First-principles data

When Co2ZrGe in Fm-3m is calculated with r2SCAN, the density of states at the Fermi level is 0.18 per eV per atom.
We ran r2SCAN on Zn3Rh4Ta in P4/mmm, No. 123 and found that its density of states at the Fermi level is 0.20 per eV per atom.
When Ca4RhGe in C2/c is calculated with r2SCAN, the density of states at the Fermi level is 0.48 per eV per atom.
We ran r2SCAN on ZnNi3Sr2As4 in P-4m2, No. 115 and found that its density of states at the Fermi level is 0.36 per eV per atom.